Calculated properties

Within r2SCAN+rVV10 with HSE06 band edges, N on Se's site in Ag2BeSnSe4 (I-42m) is found to have a transition level above valence band (0/-1) of 0.05 eV and a transition level below conduction band (0/-1) of 0.67 eV.